DFT results

Ba2HfTcO6 (space group Fm-3m) by r2SCAN shifted to the HSE06 gap => direct optical absorption coefficient α at λ = 589 nm 0.00 per μm, ideal solar cell efficiency for a 0.5 μm thick absorber with direct absorption only 1.9 %
cubic SrMnO3 (space group Pm-3m, #221) by r2SCAN+U shifted to the HSE06 gap => direct optical absorption coefficient α at λ = 589 nm 0.049 per μm, ideal solar cell efficiency for a 0.5 μm thick absorber with direct absorption only 12.8 %